Calculated properties

r2SCAN ΔSCF on r2SCAN+rVV10 geometries predicts that an N atom (in C4H12N, which has no bond to the surface; bonded to 2 H and 2 C; donating 2 H bonds to O) of reacted HNEt2 (turned into C4H12N (with H from the slab, with no bond to the surface)) on silanol-terminated SiO2 (α-cristobalite, (101) face) with 4.9 single ≡Si–OH sites per nm² (adsorbed at an areal density of 0.61/nm²) (remark: not checked against measurements; other products may be lower) has a core-level N 1s binding-energy shift (relative to N bonded to H and 2 C in gaseous HNEt2) of 2.29 eV, an initial-state part of the N 1s shift (relative to N bonded to H and 2 C in gaseous HNEt2) of 3.18 eV and a final-state (screening) part of the N 1s shift (relative to N bonded to H and 2 C in gaseous HNEt2) of -0.89 eV.